Simulation summary

Task: estimate the RPBE-D3//r2SCAN+rVV10 result for H2O2 adsorbed on bare α-quartz SiO2(0001) with siloxane-bridge termination (coverage 0.70 per nm², intact) (remark: not checked against measurements).
Answer: adsorption energy, defined as E(adsorbate/surface) − E(surface) − E(free adsorbate) -0.26 eV

Task: estimate the optB88-vdW//rev-vdW-DF2 result for AlH(CH3)2* on Al-terminated θ-CuAl2(001) precovered by CH3* at 6.8 nm⁻² (1.46 nm² cell) (remark: the same calculation in rev-vdW-DF2 missed its lab check on clean surfaces; the surface itself rearranges; the layer rearranges into a higher form than its reference, and a lower one may exist).
Answer: energy of adsorption (negative = exothermic) -0.83 eV and ΔE_ads relative to the clean surface (positive = weaker adsorption) 0.74 eV

Task: estimate the rev-vdW-DF2//r2SCAN+rVV10 result for HNMe2 adsorbed on Si(100)-(2×1), with one Cl on each dimer atom (coverage 0.85 per nm², intact) (remark: not checked against measurements).
Answer: adsorption energy, defined as E(adsorbate/surface) − E(surface) − E(free adsorbate) -0.24 eV

Q: What does RPBE-D3//r2SCAN+rVV10 give for Hf(NMe2)4 adsorbed on fluorinated rutile TiO2(110), with 5.2 terminal F and 5.2 bridging F per nm² (coverage 0.87 per nm², intact) (remark: not checked against measurements; its spin isn't that in which it was relaxed; the gap nearly closes, so it's sensitive to the cell and method; depends on the slab's thickness; the surface is metastable, as it has a lower form; at best metastable, as a reacted form is lower in r2SCAN+rVV10)?
A: The adsorption energy, defined as E(adsorbate/surface) − E(surface) − E(free adsorbate) is -2.47 eV.

Q: What does RPBE-D3//r2SCAN+rVV10 give for Sn(NMe2)4 adsorbed on bare Ge(100), with buckled dimers (p(2×2)) (coverage 0.78 per nm², intact) (remark: the same calculation in r2SCAN+rVV10 missed its lab check; at best metastable, as a reacted form is lower in r2SCAN+rVV10)?
A: The adsorption energy, defined as E(adsorbate/surface) − E(surface) − E(free adsorbate) is -1.81 eV.

Task: estimate the rev-vdW-DF2 result for SO2 adsorbed on Ru(0001), with a quarter layer of O in hcp hollows (2×2) (coverage 0.99 per nm², intact) (remark: not checked against measurements).
Answer: adsorption energy, defined as E(adsorbate/surface) − E(surface) − E(free adsorbate) -1.75 eV

Q: What does rev-vdW-DF2 give for ReO3Me adsorbed on bare Cu(111) (coverage 1.14 per nm², intact) (remark: the same calculation in r2SCAN+rVV10 missed its lab check)?
A: The adsorption energy, defined as E(adsorbate/surface) − E(surface) − E(free adsorbate) is -0.53 eV.

Task: estimate the ωB97M-V//r2SCAN+rVV10 result for SbCl3 adsorbed on hydroxylated α-Al2O3(0001), with 15.3 bridging OH per nm² (coverage 0.73 per nm², intact) (remark: not checked against measurements).
Answer: adsorption energy, defined as E(adsorbate/surface) − E(surface) − E(free adsorbate) -0.96 eV